Simulation summary

1. amorphous In-Zn oxide (In:Zn = 2:1), 11 O atoms (those within 4 Å of the defect) at interstitial H (charge -1; as H on metal; nearest metals Zn at 1.7 Å, In at 2.1 Å, In at 2.2 Å, In at 3.0 Å and In at 3.0 Å): r2SCAN (remark: not checked against measurements; a learned potential made the glass; usually not the lowest form at this charge; without the cell's charged background, about 0.2 eV higher per unit of positive charge) average initial-state O 1s BE shift vs. the same atoms in the defect-free cell -0.10 eV
2. HfB2 (hafnium diboride) (P6/mmm, hexagonal), N trapped at a vacancy of Hf, N in 2-fold B coordination: r2SCAN+rVV10 on rescaled r2SCAN geometries (remark: not checked against measurements) vacancy trapping energy of interstitial nitrogen neglecting zero-point energy (positive when trapping is favorable) 1.09 eV, zero-point-corrected vacancy binding energy E_bind of interstitial N (ZPE from r2SCAN, positive when binding is favorable) 1.11 eV
3. otherwise saturated H/Si(110) surface, reaction Ga(CH3)2* + H* → GaCH3* + CH4(g) (elimination from an adsorbed fragment; the group's CH3 leaves with the other site's H) at two bonded surface atoms (Ge-Ga(CH3)2 and Ge-H), slab area 1.25 nm² per cell: r2SCAN+rVV10 (remark: its k-points omit Γ, so the gap may be too wide) energy of the slab's highest occupied state with respect to vacuum prior to reaction -5.06 eV, position of the initial slab's lowest empty electronic state relative to E_vac -3.03 eV, post-reaction HOMO level of the slab relative to E_vac (any gaseous by-product removed) -4.61 eV
4. wurtzite AlN (P63mc), B on Al's site next to Hf on Al's site, in its lowest form at each charge: r2SCAN (remark: the spin is unsure; not checked against measurements) defect relaxation volume in charge state -1 at EF = E_VBM 5.5 Å3, Ω_rel for q = -1 with EF at the conduction-band minimum -1.2 Å3, dΔE_f/dε for (001) in-plane biaxial strain (positive in tension), q = -1, εF = 0 at the VBM -269 meV/%, strain derivative of the defect formation energy for uniaxial stress along [100] (tensile strain positive), charge state -1, EF at the VBM, minimum over defect orientations -142 meV/%, max. dE_f/dε over orientations (uniaxial stress ∥ [100], tensile ε > 0, q = -1, EF = E_VBM) -36 meV/%
5. otherwise H-terminated (111) face of diamond, reaction SiH3* → SiH2* + H* (decomposition of an adsorbed fragment; the group's H moves to a surface C atom that is two bonds from its site) at two neighbouring top atoms (C-SiH3 and bare C), slab area 0.88 nm² per cell: RPBE//r2SCAN+rVV10 (remark: r2SCAN+rVV10 missed its lab check on barriers) Ea 0.47 eV, activation barrier for the reverse reaction 0.87 eV
6. bromine-passivated Si(100)-2×1 surface with a single Br on every dimer atom, O atom (in Cl2MoO2; bonded to Mo) of reacted MoO2Cl2 (turned into BrCl2MoO2 (with Br from the slab, on Si)), surface coverage 0.85 nm⁻²: PBEsol ΔSCF on r2SCAN+rVV10 geometries (remark: its lab check passed, but had no case like this; other products may be lower; less sure, as electrons probably drifted into a level that the hole pulls down) binding energy Eb of the oxygen 1s level with respect to the vacuum level of the surface without adsorbates (calibrated to one measured line) 536.48 eV
7. elementary step Si3H8* → SiH3SiH2* + SiH3* on the Si-terminated tetragonal MoSi2(112) slab bearing 6.5 Br per nm², cell cross-section 1.24 nm^2: optB88-vdW//rev-vdW-DF2 (remark: the same calculation in rev-vdW-DF2 missed its lab check on clean surfaces' barriers; the layer has a lower arrangement that the search missed; the barrier may be too high, as the path starts above the reactants' lowest state; the surface itself rearranges; the layer rearranges into a higher form than its reference, and a lower one may exist) saddle-point energy with respect to the gaseous reactant 1.34 eV, change in apparent activation energy relative to the clean surface, both measured from the gas phase 1.35 eV
8. α-cristobalite SiO2(101) with 4.9 single silanols per nm², reaction O-H* + Ti(OtBu)4 → O-Ti(OtBu)3* + tBuOH (first ligand exchange), 1.63 nm² cell: r2SCAN+rVV10 (remark: not checked against measurements) initial-state adsorption energy ΔE_ads (negative if energetically favourable) -1.34 eV, ΔE from infinitely separated reactants to infinitely separated products -1.09 eV, energy of reaction ΔEr at the most favourable site studied (reactants and products both separated) -1.19 eV, energy change on going from infinitely separated reactants to surface-bound products, before any desorb -1.05 eV, ΔE for desorption of the volatile product -0.03 eV
9. 4H-carborundum (P6_3mc, hexagonal), (O_C–C_Si) defect complex, 4H polytype, charge +1, Cs symmetry, local vibrational mode: the 2nd highest of 3, mostly of atoms other than the defect's C and O, in a phonon gap: r2SCAN fraction of the mode's kinetic energy on one C atom 1.58 Å from the defect C atom 0.21, mode kinetic energy fraction on the larger contributor of 2 nearby C atoms 0.16, fraction of the mode's kinetic energy on one C atom 1.57 Å from the defect C atom 0.13, fraction of the mode's kinetic energy on a nearby C atom (smaller contribution of 2 such atoms) 0.11
10. non-crystalline Nb2O5, one H2O molecule: transition-state theory on r2SCAN on r2SCAN+rVV10 geometries (remark: not checked against measurements; a learned potential made the glass; for the intact gas, which may also react with the glass; uncertain by an order of magnitude or more; a real film may be far more permeable; in some cells one of the path's saddles is unconfirmed, so the barrier may be too low, or a lower path may be missing, or what the saddle joins is unconfirmed, or the barrier is only a lower bound for its path, or the energy may include a settling of the glass) base-10 logarithm of the dilute-gas permeability P in mol/(m s Pa) at 200 °C, median across 5 cells -20.1, base-10 logarithm of the dilute-gas permeability P in mol/(m s Pa) at 400 °C, median across 5 cells -18.8
11. reaction N2H4* → 2 NH2* on Rh(111) precovered with 1.9 (EtCp) per nm², cell cross-section 1.57 nm^2: rev-vdW-DF2 (remark: this method missed its lab check on clean surfaces' barriers; the clean surface's cell may differ in width) change in apparent activation energy relative to the clean surface, both measured from the gas phase 0.48 eV
12. W (Im-3m), Ir migration by the vacancy mechanism, on W's site, paired with a vacancy of W: PBEsol on r2SCAN geometries (remark: the same calculation in r2SCAN missed its lab check on differences between solutes) intrinsic diffusion activation energy (equilibrium vacancies) 4.36 eV, activation energy of diffusion at a fixed vacancy concentration 0.95 eV